DFT results

monoclinic ordered ZnS<sub>0.5</sub>Se<sub>0.25</sub>Te<sub>0.25</sub> [Pm, monoclinic] (under uniaxial strain of -0.8% in the [100] direction) was studied in HSE, where its calculated band gap equals 2.01 eV.

monoclinic Ba<sub>4</sub>Mg<sub>2</sub>BiAsSb<sub>2</sub> [Pm, monoclinic] was studied in HSE12s, where its calculated band gap equals 0.96 eV.